Computed values

According to optB88-vdW, InAuO in Pma2 has a density of states within about 0.4 eV of the Fermi level of 0.159 states/eV per atom.

At the DFT (PBE) level, Si6C5Ge in Cm shows a density of states within about 0.4 eV of the Fermi level of 0.081 states/eV per atom.

According to DFT (PBEsol), Mg14AgSb in P-6m2 ([0001] axis strained by +2%, remaining dimensions unchanged) has a density of states within about 0.4 eV of the Fermi level of 0.393 states/eV per atom, an energy relative to the unstrained cell of 1.997 meV/atom and a uniaxial stress, positive in tension of 1.496 GPa.

According to DFT-LDA, WTa3Se4Te4 in P3m1 (+1.5% uniaxial strain along [0001]) (remark: doubtful) has a density of states within about 0.4 eV of the Fermi level of 0.604 states/eV per atom.